First-principles data

Sr<sub>3</sub>InP<sub>3</sub> in Pnma was studied in AMSET without the carriers' screening of phonons (r2SCAN's bands fitted to HSE06's, with spin-orbit coupling), where its share of polar phonons in the pure crystal's scattering of holes at 600 K equals 98 %, its ratio of the best axis's peak power factor with holes at 600 K by AMSET to the worst axis's at that doping equals 10.7, its peak power factor with holes at 600 K by AMSET along the best axis equals 5.6 μW/(cm K²), its conductivity with 10¹⁹ holes per cm³ at 600 K by AMSET equals 10 S/cm and its mobility with 10¹⁹ holes per cm³ at 600 K by AMSET equals 6 cm²/(V s). full-Heusler Pd<sub>2</sub>HfSn was studied in G₀W₀@r2SCAN, where its lifetime of electrons at 2 eV by G0W0 equals 8.0 fs, its inelastic mean free path of electrons at 2 eV by G0W0 equals 2.9 nm, its inelastic mean free path of electrons at 5 eV by G0W0 equals 1.0 nm, its lifetime of holes at 2 eV by G0W0 equals 5.2 fs and its inelastic mean free path of holes at 2 eV by G0W0 equals 2.5 nm. MnNi<sub>3</sub>Ga in Cmmm (double counting: fixed, bands: r2scan, kelvin: 600, wavelength: 5000) was studied in r2SCAN+DMFT at 600 K with a fixed double counting, where its paramagnet's gap in DMFT's optics equals 0.0 eV, its reflectance at 5000 nm by DMFT equals 82 %, its absorption coefficient at 5000 nm by DMFT equals 25.9 per μm, its weight of the conductivity under 0.5 eV by DMFT, as a share of the bands' equals 91 %, its solar absorptance of a flat surface by DMFT equals 35.7 % and its daylight transmittance of a metal's 10 nm film by DMFT equals 24 %. GaTiO3 in P-31m was studied in r²SCAN, where its bulk modulus equals 130 GPa. Within G₀W₀@r2SCAN, LaGaTe<sub>2</sub> in P2<sub>1</sub>/m (start: r²SCAN) is found to have a least direct gap by G0W0 from r2SCAN of 1.67 eV and an excess of the least direct gap over the band gap by G0W0 from r2SCAN of 0.06 eV. the (110) YNi<sub>2</sub>B<sub>2</sub>C surface in I4/mmm (spin-paired calculation) was studied in r²SCAN, where its work function equals 3.7 eV. the (0001) hexagonal CaAl<sub>2</sub>O<sub>4</sub> surface was studied in r²SCAN, where its surface energy equals 1.5 J/m². Within r2SCAN's bands fitted to HSE06's (with spin-orbit coupling), CaHfN<sub>2</sub> in R-3m is found to have a band gap of the bands used, in HSE06 with spin-orbit coupling of 1.40 eV. Be(OH)<sub>2</sub> in P2<sub>1</sub>2<sub>1</sub>2<sub>1</sub> was studied in r²SCAN, where its net moment equals 0.0 μB per atom. Within the Bethe-Salpeter equation for an X-ray absorption spectrum (on r2SCAN's bands), LaV3O9 in P21/m (element: O, site: O5) (remark: at one of O's 6 sites) is found to have a cross-section at the first peak of the O K edge by the Bethe-Salpeter equation of 2.15 Mb. ZnAlAsS in R3m was studied in HSE06+D3, where its energy of formation equals -0.8 eV per atom. Within r2SCAN+rVV10, Zr<sub>3</sub>AlO in Cmcm is found to have a net moment of 0.0 μB per atom.